Crystal  Space group  Functional  Remark  Result
Sr₂NbN₃  Cmc2₁  r2SCAN  signs depend on the cell's orientation  piezoelectric charge coefficient d15 -4.4 pC/N; piezoelectric charge coefficient d24 -2.2 pC/N; piezoelectric charge coefficient d31 -6.9 pC/N; piezoelectric charge coefficient d32 -10.7 pC/N; piezoelectric charge coefficient d33 22.9 pC/N
CuGaTeS  I2₁2₁2₁  r2SCAN  signs depend on the cell's orientation  piezoelectric charge coefficient d14 1.0 pC/N; piezoelectric charge coefficient d25 2.1 pC/N; piezoelectric charge coefficient d36 1.2 pC/N